{"compound": "N₂H₈K₁₀NaZn₆RhF₂₈", "space_group": "P1, no. 1", "method": "hybrid DFT (HSE06)", "theoretical least direct gap [eV]": 4.54, "theoretical band gap with spin-orbit coupling [eV]": 4.46}
{"compound": "In₃ZnAsSe₄", "space_group": "R3m, no. 160", "method": "r2SCAN+rVV10", "theoretical least direct gap [eV]": 1.45}